Calculated properties

compound; space group; case; method; remark; result
Cu2O(100) slab with 5.6 bridge-bonded OH per nm² (native Cu oxide model); -; reaction OH* + BuSH → SBu* + H2O (BuSH = butanethiol), 1.43 nm² supercell, gas pressure 10 Pa; transition-state theory on HSE06-D3(BJ)//r2SCAN+rVV10; r2SCAN+rVV10 missed its lab check on sticking probabilities; "log10 of the net turnover frequency in s⁻¹ at 150 °C, neglecting competing reactions 1.4; log10 of the net turnover frequency in s⁻¹ at 250 °C, neglecting competing reactions 1.0; log10 of the net turnover frequency in s⁻¹ at 350 °C, neglecting competing reactions 0.7; log10 of the net turnover frequency in s⁻¹ at 450 °C, neglecting competing reactions 0.6"
surface reaction SiI2* → SiI* + I* on the Si-terminated IrSi(011) surface (axes b < a < c); -; -; harmonic transition-state theory on RPBE//rev-vdW-DF2; -; "log10 k_f(200 °C) in s⁻¹ 10.7; log10 k_f(300 °C) in s⁻¹ 11.0; log10 k_f(400 °C) in s⁻¹ 11.3; log10 of the reactive sticking coefficient at 300 °C 0.0"
free-standing Hf0.5Zr0.5O2 slab (parent phase: antipolar orthorhombic Pbca, orientation: (001), cation layers: 6); -; indexed on a 10.0 × 5.2 × 5.1 Å cell, Hf and Zr in alternate planes, in-plane lattice relaxed, with areas as cut, bare; r2SCAN on r2SCAN+rVV10 geometries; not checked against measurements; "surface energy per unit area (mean of both faces) 1.9 J m-2; relative energy with the bulk monoclinic (P21/c) phase set to zero 555.1 meV per cation; energy of the parent bulk crystal relative to the bulk monoclinic (P21/c) phase 41.3 meV per cation; magnitude of the vacuum-level offset between the two faces 0.00 eV"
OH-terminated amorphous Al2O3 (7.2 OH nm⁻²); -; "H2 adsorbed on a full inhibitor layer of (diethylamino)trimethylsilane (bound by SiMe3(NEt2) + H* → SiC3H9* + C4H11N; 2.7 per nm²), 1.11 nm² supercell"; transition-state theory on rev-vdW-DF2//r2SCAN+rVV10; "r2SCAN+rVV10 missed its lab check on layers' densities and losses; one patch of a glass that a learned potential made; the slab has a lower form"; "log10 of the rate coefficient for molecular desorption in s⁻¹ at 350 °C 13.1; log10 of the rate coefficient for molecular desorption in s⁻¹ at 450 °C 13.0"
CaTiO3-based perovskite alloy with 2 Y on the Ca sublattice and 2 Al on the Ti sublattice per 8 formula units; -; stress-free P1 structure, one SQS configuration, axes of the pseudocubic cell with a ≤ b ≤ c; r2SCAN+rVV10; "this method missed its lab check; the perovskite cell's tilts and polarity may come from its cation order; the cell is polar, so this may be a frozen ferroelectric's response"; "soft-mode frequency along the a axis 119 cm⁻¹; frequency of the soft mode polarized along b 127 cm⁻¹; c-axis soft-mode frequency 127 cm⁻¹; soft-mode fraction of the ionic dielectric tensor component ε_ion,aa 0.23; fractional soft-mode contribution to ε_ion along b 0.20; c-axis soft-mode contribution normalized to the c-axis ionic dielectric constant 0.12"
Ne–Sr pair (neutral atoms, isolated); -; most stable electronic state found; scalar-relativistic r2SCAN; -; "ε_HOMO(R = 3 Å) -3.44 eV; ε_HOMO(R = 3.25 Å) -3.48 eV; ε_HOMO(R = 3.5 Å) -3.51 eV"
reaction HCN* → CH* + N* on Si-terminated ZrSi2(021) (axes c < a < b); -; -; rev-vdW-DF2; -; "breaking C-N bond distance at the TS 2.16 Å; magnitude of the imaginary frequency at the transition state in the rigid-slab approximation 219 cm⁻¹; net Bader charge on the adsorbate in the activated complex -2.56 e; ΔE_ZPE‡ for the forward reaction -0.09 eV"
gas-phase protolysis Rh(Me-amd)(CO)2 + HCl → RhCl(CO)2 + HMe-amd; -; HMe-amd: N,N'-dimethylacetamidine, Me-amd: N,N'-dimethylacetamidinate; ωB97X-D3(BJ); -; "entropy of activation at 298 K and 1 bar (singlet pathway, from separated reactants) -159.8 J/(mol K); ZPE(TS) − ΣZPE(isolated reactants) for the singlet path 9.2 kJ mol⁻¹"
SiBr4 adsorbed on Si-terminated hexagonal MoSi2(10-11); -; -; r2SCAN+rVV10//rev-vdW-DF2; the same calculation in rev-vdW-DF2 missed its lab check; "adsorption energy E_ads (negative = bound) -0.55 eV; formation energy (gas-phase references: HBr, SiH4, H2) -3.68 eV"
single tungsten atom on the (0001) face of rhenium; -; -; RPBE; the same calculation in r2SCAN+rVV10 missed its lab check on metal adatoms; adsorption energy referenced to the isolated gas-phase atom (negative if bound) -5.949 eV
Al(iPr-amd)(CH3) adsorbed on Al/Co-terminated CoAl(110); -; iPr-amd: N,N'-diisopropylacetamidinate; rev-vdW-DF2; some starts fell apart, so it may be short-lived; maximum C–N bond distance in the adsorbate 1.49 Å
the reaction Ir(acac)3(g) + 45/4 O2(g) → Ir(s) + 9 CO2(g) + 6 CO(g) + 6 H2(g) + 9/2 H2O(g); -; acac: acetylacetonate; RPBE//rev-vdW-DF2; this method missed its lab check, putting depositions too far uphill; "ΔE_elec of reaction -38.85 eV; Δ_rG at 200 °C, p_i = 1 bar for every gas -49.03 eV; Δ_rG at 300 °C, p_i = 1 bar for every gas -50.85 eV; Δ_rG at 400 °C, p_i = 1 bar for every gas -52.69 eV"
one Ru atom on free-standing pristine monolayer 1T-HfSe2; -; -; HSE06+rVV10 on r2SCAN+rVV10 geometries; "the same calculation in r2SCAN+rVV10 missed its lab check; may not be converged"; "binding energy at the most stable site, relative to the free atom (positive = bound) 4.09 eV; saddle-point energy for passing through, measured from the free-atom limit -2.16 eV"
InGaZnO4; P2/m, no. 10; (Al_Ga–Va_Zn) defect complex, row-type Ga/Zn arrangement, net charge: -2, defect symmetry: C1; r²SCAN; -; "mean Al–O distance (defect Al to 3 O neighbours) 1.804 Å; net μ_spin 0 μB"
gaseous Al(SH)2⁻; -; singlet, anion of: bis(sulfanyl)aluminium; ωB97X-D3(BJ); -; "zero-point energy correction 0.507 eV; ω_min (harmonic) 135 cm⁻¹; highest vibrational frequency in the harmonic approximation 2752 cm⁻¹"
amorphous Ga-Zn-O with Ga:Zn = 5:1; -; "O atom (neighbours Ga at 1.84 Å (which has 4 O), Ga at 1.91 Å (3 O), Ga at 1.96 Å (5 O); 3.35 Å from the defect) at an O vacancy holding one H (charge -1; as H on metal; the missing O was bonded to 3 Ga; nearest metals Ga at 1.6 Å, Ga at 1.8 Å, Ga at 2.1 Å, Ga at 3.4 Å and Ga at 3.4 Å)"; HSE06 on r2SCAN geometries; "such values missed their lab check; a learned potential made the glass; metals trap two of the electrons, and in HSE06 such forms are almost never as stable as charge +1"; "nuclear quadrupole coupling constant C_Q of ¹⁷O 5.28 MHz; electric-field-gradient (EFG) asymmetry η 0.35"
diamond cubic Si; Fd-3m; Sb on Si's site next to interstitial H, net spin 0 μB at charge +2 and 1 μB at charge +1; HSE06; "one charge is never the lowest (negative U); the pair isn't bound at some charges; such values missed their lab check"; "emission bandwidth at 0 K for electron capture by a center of charge +2 0.10 eV; emission FWHM at 0 K for hole capture in charge state +1 0.09 eV"
a free-standing (001) film of 6 cation layers cut from monoclinic (P21/c) ZrO2; -; with 2 HF taken up on each face per 27 Å² cell; r2SCAN+rVV10; not checked against measurements; "ECN of cation layer 1 from each surface, averaged over the two sides 6.8; ECN of cation layer 2 from each surface, averaged over the two sides 6.7; ECN of cation layer 3 from each surface, averaged over the two sides 6.8"
Ti(HCl)(NH)Cl3 adsorbed on N/Ti-terminated TiN(100); -; -; rev-vdW-DF2; this method missed its lab check; formation energy referenced to solid Ti and gas-phase HCl, NH3 and H2 -7.68 eV
gaseous TiH3Cl; -; name: chlorotrihydridotitanium; binary-encounter-Bethe (BEB) theory on Hartree-Fock orbitals with an ωB97M-V threshold; "not checked against measurements; Hartree-Fock's electronic state may differ from DFT's"; "total ionisation cross section σ_ion for 12 eV electrons 0.0857 Å²; total ionisation cross section σ_ion for 15 eV electrons 1.10 Å²; total ionisation cross section σ_ion for 20 eV electrons 3.27 Å²; total ionisation cross section σ_ion for 30 eV electrons 5.86 Å²; total ionisation cross section σ_ion for 50 eV electrons 7.69 Å²; total ionisation cross section σ_ion for 70 eV electrons 7.99 Å²"
Be–Ba pair (neutral atoms, isolated); -; lowest-energy state found, ratio of the interatomic potential to the unscreened nuclear repulsion; scalar-relativistic r2SCAN; not checked against measurements; Coulomb screening function at an internuclear distance of 2.6 Å -0.000179
amorphous In-Zn-O with In:Zn = 1:1; -; "H atom (of a hydroxyl; nearest O at 0.972 and 2.39 Å; its O has Zn at 2.04 Å (which has 4 O), Zn at 2.12 Å (4 O), Zn at 2.21 Å (5 O)) at interstitial H (charge -1; as a hydroxyl; nearest metals Zn at 2.4 Å, Zn at 2.6 Å, Zn at 2.7 Å, Zn at 2.7 Å and Zn at 2.9 Å)"; r²SCAN; "such values missed their lab check, which had only other elements; a learned potential made the glass; it may ionize in a larger cell; metals trap two of the electrons, and in HSE06 such forms are almost never as stable as charge +1; includes a lasting rearrangement of the glass"; "²H quadrupole coupling constant C_Q 0.284 MHz; electric-field-gradient (EFG) asymmetry η 0.06"
a shorted capacitor of tetragonal (P4mm) PbTiO3 (001) between Ir-ended IrAl(001) electrodes; -; 17 cation planes thick, ending in PbO, CsCl-type IrAl strained to fit the film, abrupt single-domain model; r2SCAN+rVV10; not checked against measurements; average out-of-plane polar cation–anion displacement in the bulk 0.41 Å
gaseous PbF4; -; -; PBE0-D3(BJ); -; "Pb-F bond length (central atom to ligand) 1.972 Å; partial charge on the central Pb from IAO population analysis 2.10 e; Q_Bader of the central Pb 2.42 e"
CH3O* dissociation to HCHO* + H* on the RhAl(110) surface exposing both Al and Rh; -; -; harmonic transition-state theory on RPBE//rev-vdW-DF2; -; "log10 k_f(200 °C) in s⁻¹ 2.2; log10 k_f(300 °C) in s⁻¹ 4.0; log10 k_f(400 °C) in s⁻¹ 5.3; base-10 logarithm of the per-site reverse rate constant in s⁻¹ at 300 °C and unit coverages 7.7"
gas-phase adduct of RhCl(PF3)2 with HCl preceding oxidative addition to form RhHCl2(PF3)2; -; singlet spin state; PW6B95-D3(BJ)//ωB97X-D3(BJ); not checked against measurements; ΔH(298 K) relative to separated reactants -72.2 kJ mol⁻¹
reaction hfac* + O* → CF3C(O)CC(CF3)O* + OH* on Rh(211); -; hfac: hexafluoroacetylacetonate; rev-vdW-DF2; the barrier may be too low, as DFT didn't follow the whole path; "breaking C-H bond distance at the TS 1.48 Å; hydrogen-oxygen distance in the activated complex (bond being formed) 1.16 Å; magnitude of the imaginary frequency at the transition state in the rigid-slab approximation 945 cm⁻¹; net Bader charge on the adsorbate in the activated complex -1.43 e; ΔE_ZPE‡ for the forward reaction -0.15 eV"
Cl-terminated m-HfO2(-111) (9.2 Cl nm⁻²); -; reaction Hf* + Cl* + HNMe2(g) → Hf(NMe2)* + HCl(g) at a top Hf atom (originally bonded to 4 O and 3 Cl), 1.31 nm² surface cell; rev-vdW-DF2//r2SCAN+rVV10; "not checked against measurements; includes the strain of a crowded layer; may include a rearrangement of the surface"; reaction energy for uptake of the ligand 0.14 eV
amorphous In-Ga-Zn oxide (In:Ga:Zn = 1:1:2); -; Zn atom (bonded to 5 O at 1.94 to 2.17 Å), defect-free, quenched sample 1; LAK on r2SCAN geometries; "such values missed their lab check; a learned potential made the glass; the sign means little, as η is near 1"; electric quadrupole interaction constant C_Q(⁶⁷Zn) -24.1 MHz
amorphous indium zinc oxide (1:2 In:Zn) with one O replaced by Cl; -; -; HISS; "a learned potential made the glass; not checked against measurements; some of its traps are shallow in r2SCAN, and may ionise in a larger cell"; σ of ε(+1/-1) over sites 0.50 eV
otherwise hydrogen-covered (000-1) face of 4H-SiC with bilayer steps; -; reaction PH3(g) → PH2* + H* (dissociative adsorption) at two neighbouring atoms of a step's edge (bare Si and bare Si), 2.62 nm² surface cell; transition-state theory on ωB97M-V//r2SCAN+rVV10; "r2SCAN+rVV10 missed its lab check on barriers; a barrierless path may exist; a spin crossing wasn't calculated; a structure isn't fully relaxed; its electronic state is in doubt"; "decadic logarithm of the rate per available site in 1/s, from the gas phase over the barrier, at 1 Torr and 1100 °C 4.3; decadic logarithm of the rate per available site in 1/s, from the gas phase over the barrier, at 1 Torr and 1350 °C 4.1; decadic logarithm of the rate per available site in 1/s, from the gas phase over the barrier, at 1 Torr and 1600 °C 4.0"
uncovered (0001) face of ruthenium; -; gain peak (mostly the symmetric N-H stretch of NH2 bonded to two Ru) in the infrared difference spectrum (after less before, reacting groups only, field normal to the surface, 20 cm-1 line width) of the step NH3 → NH2* + H* (NH3 dissociates at a bond to H), cell area 1.0 nm²; r2SCAN+rVV10; "such values missed their lab check in r2SCAN+rVV10; the product may have lower forms"; harmonic vibrational frequency 3406 cm⁻¹